Calculated properties

luzonite Ga3AlAs4 (P-43m), interstitial Mg, ordered phase of the alloy by r²SCAN (remark: the guest may have taken a host atom's site) → Bader charge of the Mg atom in charge state 0 1.58 e
amorphous SiOCN with 11% H (modelled as Si40O40N18C10H14), reaction Si-N + CH3OH → Si-OCH3 + H-N of one molecule with one Si-N bond, at the bond with the lowest transition state found by r2SCAN on r2SCAN+rVV10 geometries (remark: barely checked against measurements; the glass is a bond-switching model; probably about 0.2 eV too low, to judge by coupled cluster on molecules; the attacked bond doesn't fully break) → reaction barrier measured from the molecule's most stable state beside the bond 0.86 eV
CO adsorbed on fluorinated bixbyite In2O3(111), with 10.1 F per nm², coverage 0.56 per nm², intact by r2SCAN+rVV10 (remark: one of several forms of this termination) → surface distortion energy 0.09 eV, energy cost of distorting the adsorbate from its free geometry to its adsorbed geometry 0.00 eV, adsorbate-slab interaction energy, excluding deformation energies -0.68 eV, non-local van der Waals contribution to the adsorption energy -0.13 eV, adsorption-induced change in zero-point energy 0.05 eV, harmonic wavenumber of the highest-frequency adsorbate mode 2259 cm⁻¹
bare (100) face of Ge with tilted dimers in p(2×2) periodicity, one impact of a neutral 25 eV Ar atom, incident at 0° to the surface normal, trajectory 1.00 Å and 1.57 Å from two Ge atoms at 1.6 Å and 3.0 Å below the top respectively, 0 K slab, depth zero at the host's highest atom and increasing inward by r2SCAN molecular dynamics (remark: one trajectory, not a mean) → projectile KE after 41.8 fs 11.46 eV, projectile KE after 82.2 fs 1.27 eV, projectile KE after 165.6 fs 2.06 eV, projectile KE after 228.6 fs 2.28 eV, projectile KE after 300.6 fs 2.53 eV
hexagonal 2H-MoS2 (P63/mmc) with Mo sites 4.17% occupied by Hf (7.7×10²⁰ dopants/cm³), neutral dopants periodically arranged in the layered bulk, cell fixed to the undoped r2SCAN+rVV10 one, spin-orbit interaction omitted by r2SCAN on r2SCAN+rVV10 geometries (remark: not checked against measurements; its carriers just fill a band of the ordered array, and might be free in a random alloy) → ΔEV on doping (host-core aligned) 0.117 eV, band-unfolding weight of the VBM state 88 %, atom-projected weight of Hf at the valence band edge EV 2.5 %, EC(doped) − EC(undoped) with the host cores aligned 0.042 eV, fraction of spectral weight preserved at the conduction band edge 94 %, hafnium character of the conduction band edge 0.3 %
Ir(111), with a quarter layer of O in fcc hollows (2×2), surface Ir atom (bonded to 9 Ir, and to Cl of the adsorbate; 1.2 Å below the adsorbate-free surface's top heavy atom; one of 3 alike) beside reacted WOCl4 (split into Cl3OW (on Ir and O) and Cl (on Ir)), coverage 0.98 per nm² by r2SCAN ΔSCF on r2SCAN+rVV10 geometries (remark: its lab check passed, but had no case like this; other products may be lower) → Ir 4f7/2 BE (vs. EF, one-point calibration to experiment) 60.55 eV, iridium 4f7/2 core-electron binding energy shift (ΔCEBE) from the same level in the substrate -0.26 eV, initial-state part of BE(Ir 4f7/2) − BE(substrate Ir 4f7/2) -0.29 eV, final-state component of the Ir 4f7/2 CLS (referenced to the substrate line) 0.03 eV
OH-terminated anatase TiO2(001) with 4.7 terminal OH groups per nm², reaction O-H* + O-Ti(OiPr)3* → (O)2Ti(OiPr)2* + iPrOH (later ligand exchange; following O-H* + Ti(OiPr)4 → O-Ti(OiPr)3* + iPrOH; the grafted Ti is bonded to one O and one OH of the surface), surface cell area 1.28 nm² by RPBE//r2SCAN+rVV10 (remark: r2SCAN+rVV10 missed its lab check on barriers; the path ends above the lowest product, and the step's own rise may be far lower) → overall energy barrier including desorption (largest rise from any state to a later one) 0.20 eV
diamond (C), Ir substitutional, defects of charge -1, ignoring scattering from mobile carriers by r2SCAN + T-matrix and Boltzmann transport (remark: this method missed its lab check on dopants that give free carriers) → concentration of defects at which the phonon thermal conductivity at room temperature falls by 10% 8.6e+17 per cm³, concentration of defects at which the phonon thermal conductivity at room temperature falls by 50% 1.2e+19 per cm³
hexagonal La2O3, Ni at the La position, charge +1, spin 2, about Cs symmetry, nucleus: Ni with 4 O at 1.86 to 1.93 Å, part of the defect and with the most spin by r2SCAN on HSE06 geometries (remark: transition-metal guests' couplings missed their lab check; a lower, rearranged state exists; the orbital term is left out, and may be large) → dipolar hyperfine parameter T for ⁶¹Ni (A∥ = A_iso + 2T) 13.0 MHz
amorphous In-Zn oxide (In:Zn = 2:1), H atom (of a hydroxyl; nearest O at 0.986 and 1.79 Å; its O has In at 2.17 Å (which has 6 O), In at 2.23 Å (6 O)) at interstitial H (charge -1; as a hydroxyl; nearest metals Zn at 2.5 Å, In at 2.6 Å, In at 2.6 Å, Zn at 2.7 Å and In at 2.9 Å) by LAK on r2SCAN geometries (remark: such values missed their lab check, which had only other elements; a learned potential made the glass; it may ionize in a larger cell; metals trap two of the electrons, and in HSE06 such forms are almost never as stable as charge +1; includes a lasting rearrangement of the glass) → ²H quadrupolar coupling constant (C_Q) 0.227 MHz, quadrupolar asymmetry 0.05
α-quartz SiO2 (P3_221), Zr–S defect pair (Zr_Si–S_O), energetically preferred configuration in each charge state by HSE06 (remark: the supercell may bias an open shell's anisotropy; not checked against measurements) → P_min (q = +1, EF at VBM), lowest principal value of the elastic dipole tensor Pij (P > 0 for expansion) -2.4 eV, elastic dipole tensor, middle principal component, q = +1, EF at VBM, positive if the defect expands the lattice 3.5 eV, highest principal component of the elastic dipole tensor, P_max (charge state +1, Fermi level at the valence band maximum, positive for expansion of the host) 13.0 eV
reaction Cu(dmap)2* → Cu(dmap)* + dmap* on Al-terminated θ-CuAl2(001), dmap: 1-dimethylamino-2-propoxide by harmonic transition-state theory on RPBE//rev-vdW-DF2 (remark: a bond is so stretched that an adsorbate may be little more than its pieces) → log10 of the forward rate coefficient in s⁻¹ at 200 °C 12.0, log10 of the forward rate coefficient in s⁻¹ at 300 °C 12.1, log10 of the forward rate coefficient in s⁻¹ at 400 °C 12.2
monoclinic HfO2(010) between TiN(001) electrodes, Hf atom (bonded to 6 O at 2.04 to 2.37 Å and 1 N at 2.63 Å; 2.3 Å from the defect's centre; 2.7 Å into the monoclinic HfO2(010) from the electrode's outer plane) at an O vacancy (2.2 Å into the monoclinic HfO2(010) from the electrode's outer plane) in a stack by PBEsol ΔSCF on r2SCAN geometries (remark: atoms' shifts narrowly missed their lab check; one small model of the interface; the stack has a lower, rebuilt form; a final state screened by an electron from the metal, up to 1 eV under the poorly screened one; the oxide's binding energies are probably too high) → Hf 4f binding energy relative to gas-phase HfF4 (solid referenced to the Fermi level, gas to the vacuum level) -8.26 eV
wurtzite AlN (P6_3mc), Sb at the N position, charge -1, spin 1/2, about Cs symmetry, nucleus: Al with 3 N at 1.92 to 1.93 Å, 1 Sb at 2.41 Å and 2 Al at 2.61 to 2.63 Å, with the most spin by PBEsol on HSE06 geometries (remark: the isotropic part lacks core polarization) → a_iso(²⁷Al) 272 MHz, ²⁷Al dipolar hyperfine coupling b (A∥ = a_iso + 2b) 23.4 MHz
gaseous VO(OiPr)3, name: triisopropoxooxovanadium by binary-encounter-Bethe (BEB) theory on G0W0 levels//ωB97X-D3(BJ) (remark: not checked against measurements) → maximum total ionisation cross section by electron impact 36.6 Å², electron energy at the ionization cross section maximum 80 eV
gas-phase ion-pair formation e⁻ + PdCp(NH2) → Pd(NH2)⁺ + Cp⁻ + e⁻ by CCSD(T)//ωB97X-D3(BJ) (remark: not checked against measurements; some of this molecule's thresholds have a large triples correction) → thermochemical threshold at 0 K 8.64 eV
a 5-layer stack of InSe in AbbA CaaC BccB CaaC AbbA stacking, sites lettered from the bottom, anions in capitals by LDA (remark: not checked against measurements) → out-of-plane distance between the interfacial atomic planes of layers 1 and 2 from the bottom 2.869 Å, out-of-plane distance between the interfacial atomic planes of layers 2 and 3 from the bottom 2.872 Å, out-of-plane distance between the interfacial atomic planes of layers 3 and 4 from the bottom 2.872 Å, out-of-plane distance between the interfacial atomic planes of layers 4 and 5 from the bottom 2.869 Å
O-deficient orthorhombic Pca2_1 Hf0.5Zr0.5O2 with uncompensated vacancies on 1.56% of the O sites, (111) film, 0% biaxial strain, Hf16Zr16O63 SQS cell, homogeneous polarization switching via Pbcm with O crossing the cation planes by LDA (remark: not checked against measurements) → polarization switching barrier 142.4 meV per formula unit, total energy change on polarization reversal with the dopant configuration frozen 0.0 meV per formula unit, spontaneous polarisation along c, taken as half the switched charge 65.7 μC/cm²
third TS in the Sc-O bond-breaking reaction between HF2⁻(aq) and the Sc2O3 model cluster ScF2(H2O)-OSc(OH)2(H2O), 3 further explicit waters, etchant at 1 mol/L, a path on which the metal first binds the new group; at this point: 2 H transfers by B3LYP-D4/C-PCM → distance between the central Sc and the leaving O 2.347 Å, magnitude of the imaginary wavenumber 818 cm⁻¹
zinc-blende InAs (F-43m), interstitial Co, optimal growth conditions for doping, Co at 0 eV on a chemical-potential scale where the pure element is 0 by r2SCAN+rVV10 with HSE06 band edges (remark: a lower state may be missing; the defect may not keep this charge in a larger cell; not checked against measurements) → charge-state +3 formation energy (EF at the VB maximum) 1.85 eV
the reaction Ru(EtCp)(dmpd)* → Ru(dmpd)* + (EtCp)* on Ru(10-15) precovered with 5.9 NH per nm², 1.69 nm² cell, dmpd: 2,4-dimethylpentadienyl by RPBE//rev-vdW-DF2 (remark: the barrier may be far too high, as the path may not begin at the reactant's lowest pose; the saddle has no imaginary mode on a rigid slab; the layer rearranges into a higher form than its reference, and a lower one may exist; the search may have missed a lower arrangement of the layer; the clean surface's value is doubtful; it binds differently on the clean surface) → ETS(covered) − ETS(clean), both relative to the gas phase 2.86 eV
single Cd atom on freestanding 1H-WS2 monolayer with two adjacent S vacancies in the top S layer, at its adsorption site for approach from above, sheet supercell of 79 atoms by r2SCAN+rVV10 → HOMO energy relative to the vacuum level on the atom's side -5.08 eV, bottom empty electronic level, measured from the vacuum level on the side where the atom sits -4.63 eV
bare RuO2(110), reaction ZnEt2 → ZnEt* + Et* (dissociative adsorption), 1.18 nm² cell by r2SCAN+rVV10 (remark: this method missed its lab check on barriers; a lower path may exist; r2SCAN+rVV10's magnetism here may be an artefact) → barrier height referenced to the adsorbed state 0.11 eV, energy of the transition state above the separated reactants -1.58 eV, barrier for the reverse reaction 0.92 eV, overall kinetic barrier (largest cumulative energy climb between any state and a later one) 0.11 eV
CH3OH* dissociation to CH3O* + H* on I/Mo(110) with 6.2 I atoms/nm², 1.12 nm² surface supercell by rev-vdW-DF2 (remark: not checked against measurements) → surface reaction energy ΔE, each adsorbate in its own cell -1.38 eV
polar orthorhombic (Pca21) HfO2 with Y on 6.25% of the cation sites and H on 3.12% of the anion sites, σ = 0, one Hf30Y2O62H2 SQS supercell, coherent polarization reversal with polar/spacer layer exchange by PBEsol (remark: not checked against measurements) → total energy change on polarization reversal with the dopant configuration frozen 23.1 meV per formula unit, spontaneous polarisation along c, taken as half the switched charge 51.4 μC/cm²
β-Ga2O3 (C2/m), Ca on Ga's site next to interstitial Li, charge +1, spin 1/2, on the Ga site with 6 O at a mean 2.00 Å, about C1 symmetry, nucleus: Ga with 6 O at 1.94 to 2.07 Å, 2.07 Å from the atom with the most spin by HSE06 (remark: the isotropic part lacks core polarization) → gallium-69 hyperfine parameter along the principal axis of weakest coupling -42.8 MHz, middle principal value of A(⁶⁹Ga) by magnitude -43.5 MHz, largest-magnitude principal value of the ⁶⁹Ga hyperfine tensor -44.6 MHz
Si interstitial near the SiO2/Si3N4 interface, 1.8 Å into the amorphous SiO2 from interface 1, bonded to 1 N + 2 O + 1 Si at charge +2, bonded to 2 O + 2 Si at charge 0 by HSE06 (remark: one site in one model; includes a wider rearrangement of the stack; the defect moves or rebonds away from this site; not converged with the cell's size; this method missed its lab check; includes rebonding) → configuration-coordinate difference ΔQ between the +2 and 0 charge states 22.7 amu^½ Å
4H-SiC (P6_3mc), Ga–Cl defect pair (Ga_Si–Cl_C), energetically preferred configuration in each charge state by HSE06 (remark: not checked against measurements) → change in defect formation energy at -1.5% volumetric strain under hydrostatic deformation, charge state +1, Fermi level at the VBM 322 meV, change in defect formation energy at +1.5% volumetric strain under hydrostatic deformation, charge state +1, Fermi level at the VBM -317 meV, ΔE_form (-2% biaxial strain, (001) plane, q = +1, EF at VBM) 939 meV, ΔE_form (+2% biaxial strain, (001) plane, q = +1, EF at VBM) -784 meV, ΔE_form (-1% strain, uniaxial stress ∥ [100], q = +1, EF at VBM, most stable orientation) 220 meV, ΔE_form (+1% strain, uniaxial stress ∥ [100], q = +1, EF at VBM, most stable orientation) -149 meV
O interstitial in amorphous In-Ga-Zn-O (In:Ga:Zn = 2:1:2) by HSE06 (relaxed in HSE06) (remark: a learned potential made the glass; not checked against measurements; it may sooner change its charge at most sites; a lower hop is often missed) → standard deviation over sites of the lowest single-hop barrier (charge 0, the O-O bond passes to another pair of O) 0.17 eV
BAs (F-43m), in tension along [221], other stresses relaxed by r²SCAN → elastic strain energy per atom under a tensile strain of 15% 228.0 meV/atom, elastic strain energy per atom under a tensile strain of 17.5% 288.4 meV/atom, elastic strain energy per atom under a tensile strain of 20% 344.1 meV/atom
gas-phase protolysis Ni(Me-amd)2 + N2H4 → Ni(Me-amd)(NH2NH) + HMe-amd, HMe-amd: N,N'-dimethylacetamidine, Me-amd: N,N'-dimethylacetamidinate by ωB97M-V//ωB97X-D3(BJ) (remark: this method missed its lab check on activation energies; the saddle lies below the separated products) → ΔH‡(298 K) relative to separated reactants on the singlet surface -31.0 kJ/mol
gas-phase oxidative-addition pathway from RuCl2(CO)2 + SiH2Cl2 to Ru(SiH2Cl)Cl3(CO)2 by ωB97X-V (remark: a species has a lower, rearranged form; a species is a high-lying triplet, not what would really form) → charge on the ruthenium centre in the product by Hirshfeld partitioning 0.36 e